DFT results

an adlayer of MeCp on Ir(211), 1.82 nm² cell / optB88-vdW//rev-vdW-DF2 (remark: not checked against measurements) / mean formation energy per adsorbate (0.5 per nm², against CH4(g) and H2(g)): 3.63 eV / mean formation energy per adsorbate (1.1 per nm², against CH4(g) and H2(g)): 3.67 eV / mean formation energy per adsorbate (1.6 per nm², against CH4(g) and H2(g)): 3.78 eV / mean formation energy per adsorbate (2.2 per nm², against CH4(g) and H2(g)): 3.89 eV / mean formation energy per adsorbate (2.7 per nm², against CH4(g) and H2(g)): 4.33 eV / mean formation energy per adsorbate (3.3 per nm², against CH4(g) and H2(g)): 4.74 eV
an adlayer of SiF on Si/Ti-terminated C54-TiSi2(131) (axes a < b < c), 1.11 nm² cell / RPBE//rev-vdW-DF2 (remark: not checked against measurements) / mean formation energy per adsorbate (14.5 per nm², against HF(g), SiH4(g) and H2(g)): -0.57 eV / mean formation energy per adsorbate (16.3 per nm², against HF(g), SiH4(g) and H2(g)): -0.30 eV
an adlayer of acac on Ru(10-15), 1.69 nm² cell, acac: acetylacetonate / r2SCAN+rVV10//rev-vdW-DF2 (remark: not checked against measurements; a forced packing, past saturation) / mean formation energy per adsorbate (4.7 per nm², against CH4(g), H2O(g) and H2(g)): 4.89 eV
(0001) facet of Ti5Si3, Si/Ti-terminated, with adsorbed CH3C, 1.44 nm² cell / RPBE//rev-vdW-DF2 (remark: not checked against measurements; its magnetic state may differ from rev-vdW-DF2's) / mean formation energy per adsorbate (4.2 per nm², against CH4(g) and H2(g)): 2.12 eV
an adlayer of CH2CHCH2 on Co/Si-terminated CoSi2(110), 1.21 nm² cell / RPBE//rev-vdW-DF2 (remark: not checked against measurements) / mean formation energy per adsorbate (0.8 per nm², against CH4(g) and H2(g)): 3.19 eV / mean formation energy per adsorbate (1.6 per nm², against CH4(g) and H2(g)): 3.20 eV / mean formation energy per adsorbate (2.5 per nm², against CH4(g) and H2(g)): 3.31 eV / mean formation energy per adsorbate (3.3 per nm², against CH4(g) and H2(g)): 3.36 eV / mean formation energy per adsorbate (4.9 per nm², against CH4(g) and H2(g)): 3.96 eV / mean formation energy per adsorbate (6.6 per nm², against CH4(g) and H2(g)): 4.22 eV
adsorbed layer of CH3O on Si-terminated MnP-type RhSi(011), indexed with b < a < c, 1.58 nm² cell / r2SCAN+rVV10//rev-vdW-DF2 (remark: not checked against measurements) / mean formation energy per adsorbate (0.6 per nm², against CH4(g), H2O(g) and H2(g)): -0.20 eV / mean formation energy per adsorbate (2.5 per nm², against CH4(g), H2O(g) and H2(g)): -0.18 eV / mean formation energy per adsorbate (5.1 per nm², against CH4(g), H2O(g) and H2(g)): -0.16 eV
adlayer of Cp on Ni/Si-terminated NiSi(010) (axes b < a < c), 1.16 nm² cell / rev-vdW-DF2 (remark: not checked against measurements; a forced packing, past saturation) / mean formation energy per adsorbate (4.3 per nm², against CH4(g) and H2(g)): 5.33 eV
N(CH3)2 overlayer on δ-Ni2Si(100) with Ni termination (Miller indices for b < a < c), 1.05 nm² cell / optB88-vdW//rev-vdW-DF2 (remark: not checked against measurements; a forced packing, past saturation) / mean formation energy per adsorbate (6.7 per nm², against CH4(g), NH3(g) and H2(g)): 2.05 eV
an adlayer of CH3CH(CH3)O on Al-terminated Al3Ti(110), 1.4 nm² cell / rev-vdW-DF2 (remark: not checked against measurements; the surface itself rearranges; may be far too high, as forms that rebuild the surface were set aside) / mean formation energy per adsorbate (6.4 per nm², against CH4(g), H2O(g) and H2(g)): 1.38 eV
layer of C adatoms on the (211) surface of Rh, 1.07 nm² cell / optB88-vdW//rev-vdW-DF2 / mean formation energy per adsorbate (0.9 per nm², against CH4(g) and H2(g)): 1.07 eV / mean formation energy per adsorbate (3.7 per nm², against CH4(g) and H2(g)): 1.29 eV
an adlayer of atomic C on Si-terminated IrSi(011) (axes b < a < c), 1.57 nm² cell / RPBE//rev-vdW-DF2 (remark: not checked against measurements; the surface itself rearranges) / mean formation energy per adsorbate (5.1 per nm², against CH4(g) and H2(g)): 3.13 eV
EtCp-covered Mo(110), 1.75 nm² cell / r2SCAN+rVV10//rev-vdW-DF2 (remark: not checked against measurements) / mean formation energy per adsorbate (0.6 per nm², against CH4(g) and H2(g)): 5.13 eV / mean formation energy per adsorbate (1.1 per nm², against CH4(g) and H2(g)): 5.12 eV / mean formation energy per adsorbate (1.7 per nm², against CH4(g) and H2(g)): 5.19 eV / mean formation energy per adsorbate (2.3 per nm², against CH4(g) and H2(g)): 5.26 eV / mean formation energy per adsorbate (2.9 per nm², against CH4(g) and H2(g)): 5.44 eV / mean formation energy per adsorbate (3.4 per nm², against CH4(g) and H2(g)): 5.86 eV
an adlayer of acac on Al-terminated RuAl(100), 1.61 nm² cell, acac: acetylacetonate / optB88-vdW//rev-vdW-DF2 (remark: not checked against measurements) / mean formation energy per adsorbate (0.6 per nm², against CH4(g), H2O(g) and H2(g)): 2.50 eV / mean formation energy per adsorbate (2.5 per nm², against CH4(g), H2O(g) and H2(g)): 2.37 eV / mean formation energy per adsorbate (3.1 per nm², against CH4(g), H2O(g) and H2(g)): 2.46 eV / mean formation energy per adsorbate (3.7 per nm², against CH4(g), H2O(g) and H2(g)): 2.78 eV / mean formation energy per adsorbate (5.0 per nm², against CH4(g), H2O(g) and H2(g)): 3.50 eV
adsorbed layer of Mo atoms on Si-terminated tetragonal MoSi2(112), 1.24 nm² cell / r2SCAN+rVV10//rev-vdW-DF2 (remark: not checked against measurements) / mean formation energy per adsorbate (0.8 per nm², against Mo(s)): 0.64 eV / mean formation energy per adsorbate (3.2 per nm², against Mo(s)): 0.53 eV / mean formation energy per adsorbate (4.8 per nm², against Mo(s)): 0.51 eV / mean formation energy per adsorbate (6.5 per nm², against Mo(s)): 0.57 eV / mean formation energy per adsorbate (17.7 per nm², against Mo(s)): 0.62 eV / mean formation energy per adsorbate (19.4 per nm², against Mo(s)): 0.63 eV
atomic I adlayer on Si-terminated NbSi2(10-12), 1.53 nm² cell / r2SCAN+rVV10//rev-vdW-DF2 (remark: not checked against measurements; the surface itself rearranges) / mean formation energy per adsorbate (6.5 per nm², against I2(g)): -1.62 eV / mean formation energy per adsorbate (7.8 per nm², against I2(g)): -1.37 eV
atomic I adlayer on N-terminated ε-TaN(10-11), 1.12 nm² cell / RPBE//rev-vdW-DF2 (remark: not checked against measurements) / mean formation energy per adsorbate (6.3 per nm², against I2(g)): -1.40 eV
(111) facet of Al3Sc, Al/Sc-terminated, with adsorbed Al atoms, 1.16 nm² cell / RPBE//rev-vdW-DF2 (remark: not checked against measurements) / mean formation energy per adsorbate (0.9 per nm², against Al(s)): 0.10 eV / mean formation energy per adsorbate (13.8 per nm², against Al(s)): -0.07 eV / mean formation energy per adsorbate (16.4 per nm², against Al(s)): 0.02 eV
Ni(111) slab with a BH adsorbate layer, 0.85 nm² cell / optB88-vdW//rev-vdW-DF2 (remark: not checked against measurements; lies above a mixture of thinner and denser layers in rev-vdW-DF2) / mean formation energy per adsorbate (16.5 per nm², against BH3(g) and H2(g)): -1.25 eV
an adlayer of (CH3)3CN on Si-terminated Mo3Si(110), 1.35 nm² cell / rev-vdW-DF2 (remark: not checked against measurements; the surface itself rearranges; a forced packing, past saturation) / mean formation energy per adsorbate (4.4 per nm², against CH4(g), NH3(g) and H2(g)): 3.00 eV / mean formation energy per adsorbate (5.2 per nm², against CH4(g), NH3(g) and H2(g)): 3.72 eV
an adlayer of Me-amd on Ru/Si-terminated CsCl-type RuSi(110), 0.97 nm² cell, Me-amd: N,N'-dimethylacetamidinate / rev-vdW-DF2 (remark: not checked against measurements; the surface itself rearranges; at best metastable in rev-vdW-DF2; a forced packing, past saturation) / mean formation energy per adsorbate (5.1 per nm², against CH4(g), NH3(g) and H2(g)): 5.17 eV
N(CH3)2/TaSi2(10-12) adlayer system with Si termination, 1.53 nm² cell / optB88-vdW//rev-vdW-DF2 (remark: not checked against measurements; the surface itself rearranges; a forced packing, past saturation; may be far too high, as forms that rebuild the surface were set aside) / mean formation energy per adsorbate (7.9 per nm², against CH4(g), NH3(g) and H2(g)): 2.48 eV
CoAl(110) (Al/Co termination) with a cyclopentadienyl adlayer, 0.91 nm² cell / r2SCAN+rVV10//rev-vdW-DF2 (remark: not checked against measurements; at best metastable in rev-vdW-DF2; a forced packing, past saturation; the slab's lower magnetic state isn't used) / mean formation energy per adsorbate (5.5 per nm², against CH4(g) and H2(g)): 6.60 eV
an adlayer of atomic I on Al/Rh-terminated RhAl(110), 1.01 nm² cell / rev-vdW-DF2 (remark: not checked against measurements) / mean formation energy per adsorbate (1.0 per nm², against I2(g)): -2.01 eV / mean formation energy per adsorbate (2.0 per nm², against I2(g)): -2.01 eV / mean formation energy per adsorbate (3.0 per nm², against I2(g)): -2.03 eV / mean formation energy per adsorbate (4.0 per nm², against I2(g)): -2.06 eV / mean formation energy per adsorbate (4.9 per nm², against I2(g)): -1.85 eV / mean formation energy per adsorbate (5.9 per nm², against I2(g)): -1.73 eV
layer of adsorbed NH2 on Si-terminated TiSi(210) (lattice parameters b < c < a), 0.97 nm² cell / r2SCAN+rVV10//rev-vdW-DF2 (remark: not checked against measurements; the surface itself rearranges; at best metastable in rev-vdW-DF2) / mean formation energy per adsorbate (14.4 per nm², against NH3(g) and H2(g)): -0.13 eV
an adlayer of NH2 on Cu(111), 0.9 nm² cell / rev-vdW-DF2 (remark: a forced packing, past saturation) / mean formation energy per adsorbate (14.4 per nm², against NH3(g) and H2(g)): 0.83 eV
an adlayer of atomic O on Si-terminated NiSi2(111), 1.15 nm² cell / RPBE//rev-vdW-DF2 (remark: not checked against measurements; the surface itself rearranges; lies above a mixture of thinner and denser layers in rev-vdW-DF2; may be far too high, as forms that rebuild the surface were set aside) / mean formation energy per adsorbate (10.4 per nm², against O2(g)): -2.43 eV
overlayer of NH2 species on the ScSi(010) slab terminated by both Sc and Si atoms (bulk axes c < a < b), 1.16 nm² cell / r2SCAN+rVV10//rev-vdW-DF2 (remark: not checked against measurements) / mean formation energy per adsorbate (0.9 per nm², against NH3(g) and H2(g)): -1.45 eV / mean formation energy per adsorbate (3.4 per nm², against NH3(g) and H2(g)): -1.45 eV / mean formation energy per adsorbate (5.2 per nm², against NH3(g) and H2(g)): -1.27 eV / mean formation energy per adsorbate (6.9 per nm², against NH3(g) and H2(g)): -1.17 eV
CH3CH(CH2)CH3 adsorbed on Al-terminated θ-CuAl2(001), 1.46 nm² cell / r2SCAN+rVV10//rev-vdW-DF2 (remark: not checked against measurements) / mean formation energy per adsorbate (0.7 per nm², against CH4(g) and H2(g)): 2.30 eV / mean formation energy per adsorbate (1.4 per nm², against CH4(g) and H2(g)): 2.27 eV / mean formation energy per adsorbate (2.7 per nm², against CH4(g) and H2(g)): 2.23 eV